Simulation summary

SiCl2N(CH3)2* dissociation into N(CH3)2* + SiCl2* on the silicon-terminated (210) surface of HfSi (b < c < a setting) by harmonic transition-state theory on r2SCAN+rVV10//rev-vdW-DF2 (remark: the same calculation in rev-vdW-DF2 missed its lab check on barriers) => log10 of the forward rate constant in s⁻¹ (200 °C) 4.8, log10 of the forward rate constant in s⁻¹ (300 °C) 6.3, log10 of the forward rate constant in s⁻¹ (400 °C) 7.4, log10 of the backward rate constant in s⁻¹ (300 °C, per site at unit coverages) 8.9
the reaction H2* → 2 H* on Ru(0001) precovered with 6.9 Cl per nm², 1.02 nm² cell by harmonic transition-state theory on rev-vdW-DF2 (remark: this method missed its lab check on clean surfaces' barriers) => log10 of the forward rate constant in s⁻¹ (200 °C) 9.4, log10 of the forward rate constant in s⁻¹ (300 °C) 9.5, log10 of the forward rate constant in s⁻¹ (400 °C) 9.5, log10 of the backward rate constant in s⁻¹ (300 °C, per site at unit coverages) 8.7
decomposition of surface-bound RhCl(CO)2 to surface-bound Rh(CO)2 and Cl on Rh(211) with 11.2 coadsorbed H atoms per nm², periodic surface cell of 1.07 square nanometres by harmonic transition-state theory on RPBE//rev-vdW-DF2 (remark: the barrier may be too high, as the path starts above the reactants' lowest state; may be too fast, as any rise to the separated fragments isn't counted) => log10 of the forward rate constant in s⁻¹ (200 °C) 9.1, log10 of the forward rate constant in s⁻¹ (300 °C) 9.8, log10 of the forward rate constant in s⁻¹ (400 °C) 10.2
TaBr5(ads) → TaBr4(ads) + Br(ads) on TaSi2(10-12) (Si termination, Si precoverage 11.8 nm⁻²), periodic surface cell of 1.53 square nanometres by harmonic transition-state theory on RPBE//rev-vdW-DF2 (remark: may be too fast, as any rise to the separated fragments isn't counted) => log10 of the forward rate constant in s⁻¹ (200 °C) 13.0, log10 of the forward rate constant in s⁻¹ (300 °C) 13.1, log10 of the forward rate constant in s⁻¹ (400 °C) 13.0, log10 of the reaction probability per collision from the gas (300 °C) -4.6
the reaction N(CH3)2* → CH3NCH2* + H* on Al-terminated Ni2Al3(10-11) by harmonic transition-state theory on rev-vdW-DF2 (remark: this method missed its lab check on barriers; the barrier may be too low, as DFT didn't follow the whole path) => log10 of the forward rate constant in s⁻¹ (200 °C) 3.3, log10 of the forward rate constant in s⁻¹ (300 °C) 5.1, log10 of the forward rate constant in s⁻¹ (400 °C) 6.4, log10 of the backward rate constant in s⁻¹ (300 °C, per site at unit coverages) 2.4
dissociation of adsorbed CH into C and H adatoms on Ir(111) with 9.7 preadsorbed O atoms per nm², periodic surface cell of 1.03 square nanometres by harmonic transition-state theory on optB88-vdW//rev-vdW-DF2 (remark: the same calculation in rev-vdW-DF2 missed its lab check on clean surfaces' barriers; the layer rearranges into a higher form than its reference, and a lower one may exist; the barrier may be too high, as the path starts above the reactants' lowest state; the search may have missed a lower arrangement of the layer) => log10 of the forward rate constant in s⁻¹ (200 °C) -3.7, log10 of the forward rate constant in s⁻¹ (300 °C) -0.7, log10 of the forward rate constant in s⁻¹ (400 °C) 1.4, log10 of the backward rate constant in s⁻¹ (300 °C, per site at unit coverages) 12.4
CH3CH(CH3)NC(C)NCH(CH3)CH3(a) → CH3CH(CH3)NCC(a) + CH3CH(CH3)N(a), CoSi2(110), Co/Si termination by harmonic transition-state theory on rev-vdW-DF2 (remark: this method missed its lab check on barriers) => log10 of the forward rate constant in s⁻¹ (200 °C) 5.7, log10 of the forward rate constant in s⁻¹ (300 °C) 7.1, log10 of the forward rate constant in s⁻¹ (400 °C) 8.0, log10 of the backward rate constant in s⁻¹ (300 °C, per site at unit coverages) 6.8
reaction Ru(chd)(CO)3* → Ru(CO)3* + chd* on Al-terminated RuAl(100) precovered with 6.2 CH3 per nm², 1.61 nm² cell, chd: 1,3-cyclohexadiene by harmonic transition-state theory on rev-vdW-DF2 (remark: this method missed its lab check on clean surfaces' barriers; DFT didn't follow the whole path; may be too fast, as any rise to the separated fragments isn't counted) => log10 of the forward rate constant in s⁻¹ (200 °C) 2.1, log10 of the forward rate constant in s⁻¹ (300 °C) 4.0, log10 of the forward rate constant in s⁻¹ (400 °C) 5.3, log10 of the reaction probability per collision from the gas (300 °C, if the layer doesn't block it) -9.1